Simulation summary

We ran RPBE//rev-vdW-DF2 on an adlayer of NO on Si-terminated CoSi2(111) (1.12 nm² cell) (remark: not checked against measurements) and found that its coverage-averaged adsorption energy at 0.9/nm², per adsorbate, negative when stable is -1.03 eV.
We ran rev-vdW-DF2 on layer of Zn adatoms on the (110) surface of Mo (slab cell with a surface area of 1.12 nm²) (remark: not checked against measurements) and found that its coverage-averaged adsorption energy at 0.9/nm², per adsorbate, negative when stable is -1.49 eV, its coverage-averaged adsorption energy at 14.3/nm², per adsorbate, negative when stable is -1.83 eV and its coverage-averaged adsorption energy at 18.7/nm², per adsorbate, negative when stable is -1.57 eV.
We ran optB88-vdW//rev-vdW-DF2 on NH3 on Ni(111) (slab cell with a surface area of 0.85 nm²) (remark: not checked against measurements) and found that its coverage-averaged adsorption energy at 1.2/nm², per adsorbate, negative when stable is -0.99 eV, its coverage-averaged adsorption energy at 2.4/nm², per adsorbate, negative when stable is -0.88 eV, its coverage-averaged adsorption energy at 3.5/nm², per adsorbate, negative when stable is -0.78 eV, its coverage-averaged adsorption energy at 4.7/nm², per adsorbate, negative when stable is -0.70 eV and its coverage-averaged adsorption energy at 5.9/nm², per adsorbate, negative when stable is -0.57 eV.
When an adlayer of CH3 on N-terminated ε-TaN(10-11) (1.12 nm² cell) is calculated with r²SCAN+rVV10//rev-vdW-DF2 (remark: not checked against measurements; at best metastable in rev-vdW-DF2; a forced packing, past saturation), the coverage-averaged adsorption energy at 14.3/nm², per adsorbate, negative when stable is -0.80 eV.
We ran rev-vdW-DF2 on an adlayer of dmbd on Ru/Si-terminated CsCl-type RuSi(110) (0.97 nm² cell, dmbd: 2,3-dimethylbutadiene) (remark: not checked against measurements; a forced packing, past saturation) and found that its coverage-averaged adsorption energy at 4.1/nm², per adsorbate, negative when stable is -0.21 eV.
When NO on Ir(111) (slab cell with a surface area of 1.03 nm²) is calculated with r²SCAN+rVV10//rev-vdW-DF2, the coverage-averaged adsorption energy at 15.5/nm², per adsorbate, negative when stable is -1.68 eV.
When cyclohexa-1,3-diene on the Rh(111) surface (1.57 nm² cell, chd: 1,3-cyclohexadiene) is calculated with rev-vdW-DF2 (remark: not checked against measurements; at best metastable in rev-vdW-DF2; a forced packing, past saturation), the coverage-averaged adsorption energy at 4.5/nm², per adsorbate, negative when stable is -0.67 eV.
We ran RPBE//rev-vdW-DF2 on an adlayer of cymene on Ru(0001) (1.59 nm² cell, cymene: p-cymene) (remark: not checked against measurements; a forced packing, past saturation) and found that its coverage-averaged adsorption energy at 2.5/nm², per adsorbate, negative when stable is 1.55 eV.
When the CH3 adlayer on Mo/Si-terminated t-MoSi2(110) (slab cell with a surface area of 1.25 nm²) is calculated with rev-vdW-DF2 (remark: not checked against measurements; the surface itself rearranges; at best metastable in rev-vdW-DF2; a forced packing, past saturation), the coverage-averaged adsorption energy at 12.8/nm², per adsorbate, negative when stable is -1.17 eV.
When an adlayer of NO on the Si-terminated (110) surface of Mo5Si3 (slab cell with a surface area of 1.01 nm²) is calculated with optB88-vdW//rev-vdW-DF2 (remark: not checked against measurements; at best metastable in rev-vdW-DF2; lies above a mixture of thinner and denser layers in rev-vdW-DF2), the coverage-averaged adsorption energy at 8.0/nm², per adsorbate, negative when stable is -1.97 eV.
When CH3/IrAl(110), Al/Ir-terminated surface (slab cell with a surface area of 1.02 nm²) is calculated with optB88-vdW//rev-vdW-DF2 (remark: not checked against measurements), the coverage-averaged adsorption energy at 9.8/nm², per adsorbate, negative when stable is -1.77 eV, the coverage-averaged adsorption energy at 10.8/nm², per adsorbate, negative when stable is -1.61 eV and the coverage-averaged adsorption energy at 11.7/nm², per adsorbate, negative when stable is -1.46 eV.
When the NO overlayer on ZrSi2(021) (Si termination, c < a < b) (slab cell with a surface area of 0.92 nm²) is calculated with optB88-vdW//rev-vdW-DF2 (remark: not checked against measurements; the surface itself rearranges), the coverage-averaged adsorption energy at 1.1/nm², per adsorbate, negative when stable is -2.97 eV, the coverage-averaged adsorption energy at 8.7/nm², per adsorbate, negative when stable is -2.58 eV and the coverage-averaged adsorption energy at 9.8/nm², per adsorbate, negative when stable is -2.48 eV.
When CO* on Si-terminated PtSi(011) (axis setting b < a < c) (slab cell with a surface area of 1.58 nm²) is calculated with rev-vdW-DF2 (remark: not checked against measurements), the coverage-averaged adsorption energy at 0.6/nm², per adsorbate, negative when stable is -0.64 eV, the coverage-averaged adsorption energy at 2.5/nm², per adsorbate, negative when stable is -0.65 eV and the coverage-averaged adsorption energy at 5.1/nm², per adsorbate, negative when stable is -0.63 eV.
We ran RPBE//rev-vdW-DF2 on NH3* on Si-terminated IrSi(011) (axis setting b < a < c) (slab cell with a surface area of 1.57 nm²) (remark: not checked against measurements; the program warned about an electronic state) and found that its coverage-averaged adsorption energy at 5.1/nm², per adsorbate, negative when stable is -0.31 eV.
When an adlayer of AlCl on the Al-terminated (110) surface of Al3Ti (slab cell with a surface area of 1.4 nm²) is calculated with RPBE//rev-vdW-DF2 (remark: not checked against measurements), the coverage-averaged adsorption energy at 0.7/nm², per adsorbate, negative when stable is -1.78 eV, the coverage-averaged adsorption energy at 2.9/nm², per adsorbate, negative when stable is -1.67 eV, the coverage-averaged adsorption energy at 5.7/nm², per adsorbate, negative when stable is -1.55 eV, the coverage-averaged adsorption energy at 7.1/nm², per adsorbate, negative when stable is -1.50 eV and the coverage-averaged adsorption energy at 10.0/nm², per adsorbate, negative when stable is -1.29 eV.
When an adlayer of CO on N/Ti-terminated TiN(100) (1.07 nm² cell) is calculated with rev-vdW-DF2 (remark: not checked against measurements; a forced packing, past saturation), the coverage-averaged adsorption energy at 12.1/nm², per adsorbate, negative when stable is -0.64 eV and the coverage-averaged adsorption energy at 13.0/nm², per adsorbate, negative when stable is -0.52 eV.